DFT results

[PBEsol] monoclinic Tl5Ga3 in C2/m: density = 10.28 g/cm³, mean distance to the nearest neighbour = 3.196 Å, lattice constant a = 11.30 Å, lattice constant b = 6.496 Å, lattice constant c = 6.393 Å, β of the conventional cell = 122.0 °
[rVV10] SnGe7O8 in Cm: density = 4.582 g/cm³, mean distance to the nearest neighbour = 1.965 Å, lattice constant a = 9.467 Å, lattice constant b = 6.266 Å, lattice constant c = 9.227 Å, β of the conventional cell = 90.50 °